Computed values

Crystal & Symmetry & Case & Functional & Remark & Result \\
\hline
CaIrCuGe2 & #119 & - & r2SCAN & - & Ir-site Vzz -12.1 ×10²¹ V/m²; EFG asymmetry (Ir) 0.00 \\
In0.25Al0.75N/Al0.0625Ga0.9375N on GaN(0001) & - & - & HSE06 + spin-orbit coupling & this method failed a lab check: barrier for holes & ΔEv (In0.25Al0.75N relative to Al0.0625Ga0.9375N) -0.266 eV \\
CaIr3Ge2 & P6/mmm & - & r2SCAN & - & Ir quadrupolar coupling constant CQ (absolute value) 234 MHz; Ir NQR frequency ν_NQR (highest line) 117 MHz \\
Y3ScS6 & #11 & valence-band holes & HSE06 + spin-orbit coupling & - & S (300 K, doping 1e+21 cm⁻³) 5 μV/K \\
TiMnGe & #189 & - & r2SCAN & - & Curie–Weiss temperature 643 K \\
SrMg3(CO3)4 & #155 & at T = 300 K & r2SCAN & - & Γ_4ph as a percentage of Γ_total for heat-carrying phonons 20; coherences' conductivity κC as a percentage of total lattice thermal conductivity 12 \\
Hf3Fe2Pd & #123 & - & r2SCAN & - & bandwidth of the spin-wave dispersion 723 meV; spin wave stiffness D 1540 meV Å²; exchange stiffness coefficient 9.8 pJ/m \\
HfAu3Al & Pm-3m & - & r2SCAN & - & Hf quadrupolar coupling constant CQ (absolute value) 996 MHz; Hf NQR frequency ν_NQR (highest line) 213 MHz \\